DFT results

Ti2CSi in P63/mmc, Sn substituting for Si, 1 in 8 by DFT (PBEsol) -> DOS within ~0.4 eV of E_F 0.373 states/eV per atom
Ga3Al2NP4 in Cm by PBEsol+D3(BJ) -> m_e* 0.14 m_e
ordered Sr0.5Ca0.5IrSi in P4mm, neutral iridium-site vacancy (VIr), 24-atom cell, from the pure elements by r2SCAN+rVV10 (remark: doubtful: it includes the strain energy of another functional's geometry) -> formation enthalpy 2.51 eV
(110)-oriented inverse Heusler CoGeMn2 surface, 6.0 Å film by r2SCAN meta-GGA (remark: doubtful: it includes the strain energy of another functional's geometry) -> surface energy per unit area 1.12 J m-2
ordered Cs1.5K0.5TeCl4I2 in P-4m2 by DFT (PBEsol) -> formation energy -1.23 eV/atom
ordered Fe3Ga0.2Al0.8 in P4/mmm by r2SCAN meta-GGA -> DOS within ~0.4 eV of E_F 0.452 states/eV per atom, DOS spin polarization near E_F -43.87 %, largest local spin magnetic moment μ_spin 2.582 μ_B
Ag12InSn3 in P4/mmm, neutral Ag vacancy (site 3 of 5), 32-atom cell, from the pure elements by TM (remark: doubtful: it includes the strain energy of another functional's geometry) -> formation enthalpy 1.05 eV
AgAuHf in I4mm, neutral gold-site vacancy (VAu), 27-atom cell, from the pure elements by r2SCAN meta-GGA -> formation enthalpy 1.95 eV
Au3Sb2Sn in I4/mmm, neutral antisite antimony on the gold sublattice (SbAu) (next to 5 Sb and 1 Sn), 30-atom cell, from the pure elements by DFT (PBEsol) -> formation enthalpy 0.26 eV
(10-10)-oriented Al3Ca2Pd surface in P6_3/mmc, 9.7 Å film by HSE06 hybrid DFT -> work function 3.02 eV
B2Mo5P in Fmmm, gallium incorporated on the boron sublattice (GaB), 1 in 8 by r2SCAN meta-GGA -> DOS within ~0.4 eV of E_F 0.628 states/eV per atom
Bi2Sc3Se in C2/m, molybdenum incorporated on the bismuth sublattice (MoBi) (site 2 of 3), 1 in 12 by r2SCAN+SOC -> DOS within ~0.4 eV of E_F 0.347 states/eV per atom
ordered InAs0.8Sb0.2 in Imm2 by PET-OMAD-S (machine-learned potential) (remark: without LO-TO splitting) -> highest-frequency Γ mode without LO–TO splitting 217 cm^-1
Cl6CsInMn in P312 by HSE06 hybrid DFT -> largest local spin magnetic moment μ_spin 4.631 μ_B
AsFe2Ni in I4/mmm, phosphorus incorporated on the arsenic sublattice (PAs), 1 in 9 by r2SCAN meta-GGA -> lattice parameter along the a axis 3.518 Å, cell parameter along the c axis 7.793 Å, average of the 12 shortest interatomic distances from the doping site 2.539 Å, lattice volume change on a per-atom basis -0.908 %
GaAl4N5 in I4/m by DFT (PBEsol) -> m_e* 0.44 m_e